Crystal & Space group & System & Method & Ionization potential [eV] \\
\hline
ThNaKF$_6$ & P$\bar{3}$ & (10$\bar{1}$0) surface plane, terminated by a half layer of Na, with F beneath, from the bulk band edges & r2SCAN & 7.93 \\